First-principles data

Calculations on ScTe3 in #63 with r2SCAN+rVV10 yield a daylight through a 10 nm film of 32 %.
Calculations on IrRhSr2 in #38 with DFT-r2SCAN yield a daylight through a 10 nm film of 35 %.
Calculations on BaGa3 in P63/mmc with DFT-r2SCAN yield a daylight through a 10 nm film of 26 %.
Calculations on vulcanite CuTe in #59 with r2SCAN+rVV10 yield a daylight through a 10 nm film of 65 %.
Calculations on RbTh2Se6 in Immm with r2SCAN+rVV10 yield a daylight through a 10 nm film of 71 %.
With DFT-r2SCAN, we obtain for Ga2MgPt2Sr in #164 a daylight through a 10 nm film of 36 %.
Calculations on GeMg2Rh in #160 with DFT-r2SCAN yield a daylight through a 10 nm film of 37 %.
Calculations on Au2GeMgSr in #44 with DFT-r2SCAN yield a daylight through a 10 nm film of 32 %.